Calculated properties

(101) surface of α-cristobalite SiO₂ with a surface NH₂ density of 4.9 nm⁻², reaction N-H* + SiMe3(NMe2) → N-SiMe3* + HNMe2 (first ligand exchange), A = 1.63 nm² per surface cell by r2SCAN+rVV10 (remark: the surface is metastable, as it has a lower form) → TS distance between the H and N atoms that become bonded 1.10 Å, TS distance between the Si and N atoms that become bonded 2.44 Å, TS bond length of the N–H bond that is cleaved 1.58 Å, TS bond length of the Si–N bond that is cleaved 1.89 Å, lower limit of the transition-state imaginary frequency 169 cm-1